First-principles data

The (100) surface of PbLa2Te4 (I-42d) was studied in DFT-r2SCAN, where its ionization potential equals 4.90 eV.
The (010) facet of Cd1 Mg2 Te3 (Cc) was studied in DFT-r2SCAN, where its ionization potential equals 5.99 eV.
Within r²SCAN+rVV10, the (001) facet of scheelite-type hafnium germanate is found to have an ionization potential of 7.91 eV.
Within r²SCAN+rVV10, the (112) surface of TiSn4O10 (P-1) is found to have an ionization potential of 7.63 eV.
The (112) facet of Ca7 N6 Si1 (Pbcn) was studied in DFT-r2SCAN, where its ionization potential equals 2.19 eV.
The (01-12) surface of delafossite CuScO2 (R-3m) was studied in DFT-r2SCAN, where its ionization potential equals 4.75 eV.
The (010) surface of SrAg2SnSe4 (I222) was studied in r²SCAN+rVV10, where its ionization potential equals 5.52 eV.
The (010) facet of tetraindium triselenide (In4Se3) (Pnnm) was studied in DFT-PBEsol, where its ionization potential equals 4.92 eV.
The (010) surface of Sr2Nb2O7 (Cmcm) was studied in DFT-r2SCAN, where its ionization potential equals 6.71 eV.
The (0001) facet of titanium(IV) sulfide (TiS2) (R-3m) was studied in r²SCAN+rVV10, where its ionization potential equals 6.08 eV.
The (010) facet of As1 Ga3 Se1 Te2 (Cm) was studied in r²SCAN+rVV10, where its ionization potential equals 5.49 eV.
The (100) facet of fresnoite-type K2V3O8 was studied in DFT-r2SCAN, where its ionization potential equals 4.62 eV.
The (101) facet of silver(I) sulfide (Ag2S) (P212121) was studied in DFT-r2SCAN, where its ionization potential equals 5.56 eV.
The (11-20) facet of As1 In1 Te1 Zn1 (R3m) was studied in r²SCAN+rVV10, where its ionization potential equals 5.26 eV.
Within r²SCAN+rVV10, the (210) facet of orthorhombic tellurium hexafluoride is found to have an ionization potential of 11.10 eV.
The (01-12) facet of delafossite copper(I) aluminate (R-3m) was studied in DFT-r2SCAN, where its ionization potential equals 4.76 eV.
The (100) facet of As1 Cs1 Te2 (P21/c) was studied in r²SCAN+rVV10, where its ionization potential equals 4.15 eV.
The (010) facet of In1 S3 Sb1 (Cmc21) was studied in r²SCAN+rVV10, where its ionization potential equals 5.65 eV.
The (102) facet of Mg1 Te2 Zn1 (I-42d) was studied in r²SCAN+rVV10, where its ionization potential equals 5.73 eV.
Within r²SCAN+rVV10, the (101) surface of Ca2HgZnS4 (I-42m) is found to have an ionization potential of 5.77 eV.
The (010) facet of Cu2 Ge1 Mg1 Se4 (Pmn21) was studied in DFT-r2SCAN, where its ionization potential equals 5.13 eV.
Within DFT-r2SCAN, the (110) facet of Cl4 Na1 Sc1 (Pbcn) is found to have an ionization potential of 7.85 eV.
The (110) facet of gadolinium titanate (Gd2Ti2O7) (Fd-3m) was studied in DFT-r2SCAN, where its ionization potential equals 5.92 eV.
Within r²SCAN+rVV10, the (001) facet of potassium aluminum tetrafluoride (KAlF4) (P4/mbm) is found to have an ionization potential of 6.66 eV.
Within DFT-r2SCAN, the (111) facet of Ca1 Sc2 Te4 (P2/m) is found to have an ionization potential of 5.13 eV.
The (10-10) facet of Cs1 Ho1 Te2 (P63/mmc) was studied in r²SCAN+rVV10 (remark: 4f levels left out), where its ionization potential equals 4.12 eV.
Within r²SCAN+rVV10, the (001) facet of Li1 Te1 Tl1 (P4/nmm) is found to have an ionization potential of 4.20 eV.
Within DFT-r2SCAN, the (111) facet of Ca1 Ga4 O7 (C2/c) is found to have an ionization potential of 6.32 eV.
Within r²SCAN+rVV10, the (001) facet of Cl2 Pt1 Te1 (P-1) is found to have an ionization potential of 7.09 eV.
Within DFT-r2SCAN, the (0001) facet of scandium(III) telluride (Sc2Te3) (R-3c) is found to have an ionization potential of 5.83 eV.
Within r²SCAN+rVV10, the (102) facet of S1 Te1 Zn2 (I-42d) is found to have an ionization potential of 5.77 eV.
The (001) surface of AlTaO4 (Pbcn) was studied in DFT-r2SCAN, where its ionization potential equals 8.13 eV.